crystal; space group; case; theory; remark; result
monoclinic zirconium dioxide; -; N–N defect pair (N_O–N_O), charge +1, spin 1/2, on the O site with 3 Zr at a mean 2.09 Å and the O site with 3 Zr at a mean 2.09 Å, about C1 symmetry, nucleus: Zr with 6 O at 2.09 to 2.27 Å and 1 N at 2.22 Å, 3.03 Å from the atom with the most spin; HSE; -; "quadrupole interaction constant eQV_zz/h for zirconium-91 -28.8 MHz; quadrupole asymmetry parameter 0.32; spin density integrated over the atom's Voronoi cell 0.037 electrons; PAW-sphere s spin population of the atom 0.011 electrons; integrated p spin density inside the atomic PAW sphere 0.003 electrons; d-projected spin magnetization within the atom's PAW sphere 0.025 electrons"
HfZrO4 (HZO); Pc; N–N defect pair (N_O–N_O), polar orthorhombic phase, Hf and Zr in alternate (001) planes, charge -1, spin 1/2, on the O site with 2 Hf and 1 Zr at a mean 2.11 Å and the O site with 2 Hf and 2 Zr at a mean 2.19 Å, about C1 symmetry, nucleus: Zr with 5 O at 2.06 to 2.29 Å and 2 N at 2.09 to 2.21 Å, 2.21 Å from the atom with the most spin; DD-PBE0 on HSE06 geometries; "this charge is never the stable one; the sign means little, as η is near 1"; quadrupole interaction constant eQV_zz/h for zirconium-91 23.3 MHz